Calculated properties

Formula; Symmetry; Method; Density of states within about 0.4 eV of the Fermi level [states/eV per atom]
hcp Ru; P63/mmc; DFT-HSE06; 0.640